Computed values

formula & space group & system & method & remark & result \\
\hline
BaPtSi & - & (001) film, about 10 Å thick (on the ordered crystal's own axes) & DFT-LDA & - & density of states within about 0.2 eV of the Fermi energy 0.523 states/eV per atom \\
orthorhombic TlInBi$_2$ & Pmma & (100) slab, 7.2 Å film & GGA-PBEsol & doubtful & density of states within about 0.2 eV of the Fermi energy 0.599 states/eV per atom \\
hexagonal HfWN$_2$ & P$\bar{6}$m2 & (11$\bar{2}$0) slab, 5.9 Å film & r²SCAN & - & density of states within about 0.2 eV of the Fermi energy 0.670 states/eV per atom \\
hexagonal PtSn & - & - & DFT-LDA & - & density of states within about 0.2 eV of the Fermi energy 0.371 states/eV per atom; mean magnitude of the group velocity on the Fermi surface 9.556 10⁵ m/s \\
PdNiGeSi & P21/m & (010) surface, 5.2 Å film & GGA-PBEsol & - & density of states within about 0.2 eV of the Fermi energy 0.413 states/eV per atom \\
niobium & - & (001) slab, 4.9 Å film & GGA-PBEsol & - & density of states within about 0.2 eV of the Fermi energy 0.925 states/eV per atom \\
cubic LiMg$_2$Ga & Fm$\bar{3}$m & (110) slab, 9.2 Å film & GGA-PBEsol & doubtful & density of states within about 0.2 eV of the Fermi energy 0.302 states/eV per atom \\
fluorite-type Al2Cu & Fm-3m & - & PBE+D3 & - & density of states within about 0.2 eV of the Fermi energy 0.278 states/eV per atom; mean magnitude of the group velocity on the Fermi surface 11.71 10⁵ m/s \\
orthorhombic ordered NbAs$_{0.5}$P$_{0.5}$ & Imm2 & - & r²SCAN & doubtful & density of states within about 0.2 eV of the Fermi energy 0.153 states/eV per atom; mean magnitude of the group velocity on the Fermi surface 3.334 10⁵ m/s \\
orthorhombic Ni$_2$InSb & Pmn2$_1$ & (100) slab, 3.8 Å film & GGA-PBEsol & - & density of states within about 0.2 eV of the Fermi energy 0.736 states/eV per atom \\
tungsten mononitride & - & (11$\bar{2}$0) surface slab, about 7 Å thick & vdW-DF-cx & - & density of states within about 0.2 eV of the Fermi energy 0.612 states/eV per atom \\
rhombohedral titanium(III) oxide & R$\bar{3}$c & (0001) slab, 11.5 Å film & r²SCAN & - & density of states within about 0.2 eV of the Fermi energy 0.854 states/eV per atom \\
monoclinic CoNi$_4$ & C2/m & (001) slab, 5.2 Å film & WC & - & density of states within about 0.2 eV of the Fermi energy 1.527 states/eV per atom; spin polarization around the Fermi energy -77.22 %; maximum spin magnetic moment on a single atom 1.686 Bohr magnetons \\
Cu2NI & C2 & - & GGA-PBEsol & - & density of states within about 0.2 eV of the Fermi energy 0.689 states/eV per atom; mean magnitude of the group velocity on the Fermi surface 3.388 10⁵ m/s \\
Mg3Sc & - & (111) film, about 8 Å thick, with Al for the outermost Mg & GGA-PBEsol & - & density of states within about 0.2 eV of the Fermi energy 0.916 states/eV per atom \\
D024 HfPd3 & P63/mmc & (0001) surface, 20.9 Å film & GGA-PBEsol & - & density of states within about 0.2 eV of the Fermi energy 0.141 states/eV per atom \\
orthorhombic ordered CrP$_{0.5}$As$_{0.5}$ & Pmn2$_1$ & (100) slab, 6.2 Å film & GGA-PBE & doubtful & density of states within about 0.2 eV of the Fermi energy 1.140 states/eV per atom \\
Si3GeSn2 & P3m1 & - & rev-vdW-DF2 & - & density of states within about 0.2 eV of the Fermi energy 0.237 states/eV per atom \\
AlCu & R-3m & - & GGA-PBE & - & density of states within about 0.2 eV of the Fermi energy 0.310 states/eV per atom; mean magnitude of the group velocity on the Fermi surface 9.495 10⁵ m/s \\
D03 Cu$_3$Al & - & - & DFT-LDA & - & density of states within about 0.2 eV of the Fermi energy 0.270 states/eV per atom; mean magnitude of the group velocity on the Fermi surface 11.87 10⁵ m/s \\
ordered HfAsBr0.5I0.5 & #25 & ultrathin sheet, 1 ML & PBE+D3(BJ) & doubtful & density of states within about 0.2 eV of the Fermi energy 0.083 states/eV per atom \\
trigonal TaCo$_2$Cu & P3m1 & (11$\bar{2}$0) slab, 8.0 Å film & GGA-PBE & - & density of states within about 0.2 eV of the Fermi energy 1.139 states/eV per atom; spin polarization around the Fermi energy -30.74 %; maximum spin magnetic moment on a single atom 1.565 Bohr magnetons \\
B2 rhodium aluminide & Pm$\bar{3}$m & (110) slab, 17.0 Å film & r²SCAN & - & density of states within about 0.2 eV of the Fermi energy 0.275 states/eV per atom \\
L21 MnNi$_2$Sn & - & (110) slab, 8.4 Å film & GGA-PBE & - & density of states within about 0.2 eV of the Fermi energy 0.637 states/eV per atom; spin polarization around the Fermi energy -29.32 %; maximum spin magnetic moment on a single atom 3.777 Bohr magnetons \\